Calculations on the orthorhombic ScVO3(001) surface (Pnma) (7.5 Å thick) with DFT (r2SCAN) yield an ionisation energy of 4.17 eV. Calculations on Zr substituting for Hf in Hf2Pd9Sn (P4/mmm) (1 in 4) with DFT (r2SCAN) yield a ΔE_sub of 0.16 eV. Calculations on neutral Vac_Ru in cubic Ba2TiRuO6 (Fm-3m) (40-atom simulation cell, with respect to the elemental phases) with DFT (r2SCAN) yield an E_form of 5.38 eV. With TASK, we obtain for monoclinic BaPbHfZrO6 (Cm) (remark: doubtful) a hole conductivity effective mass (directional harmonic mean) of 1.609 m_0. Calculations on In2Sb4TeSe7 (Pm) with PET-MAD-S 1.6 (machine-learned potential) (remark: doubtful: it includes the strain energy of another functional's geometry) yield a formation energy per atom of -0.33 eV atom⁻¹. With OFR2, we obtain for Sr_Ca in hexagonal Ca2PdAl3 (P6_3/mmc) (1/12 substitution) a D(E) averaged from about 0.4 eV below to about 0.4 eV above EF of 0.410 states/eV per atom. Calculations on neutral Ni_Cu in orthorhombic Ni3CuAl4 (Pmmm) (32-atom simulation cell, with respect to the elemental phases) with DFT (r2SCAN) yield an E_form of -0.86 eV. Calculations on the tetragonal MgHfBi(100) surface (P4/nmm) (6.5 Å thick) with DFT-PBEsol yield a D(E) averaged from about 0.2 eV below to about 0.2 eV above EF of 0.745 states/eV per atom. With DFT-PBEsol, we obtain for the orthorhombic CaPtAl(100) surface (Pnma) (10.6 Å thick) (remark: doubtful) a D(E) averaged from about 0.2 eV below to about 0.2 eV above EF of 0.600 states/eV per atom. Calculations on O_Cl in tetragonal Cs2SnCl4Br2 (I4/mmm) (1/16 substitution) with DFT-PBEsol yield a ΔE_sub of 1.81 eV. Calculations on Ir_Ru in hexagonal La2RuCo3 (P6_3/mmc) (1/6 substitution) with DFT (r2SCAN) yield a D(E) averaged from about 0.4 eV below to about 0.4 eV above EF of 1.201 states/eV per atom. Calculations on trigonal Y2CF2 (P-3m1) with HSE03+SOC yield a calculated minimum direct band gap of 1.948 eV.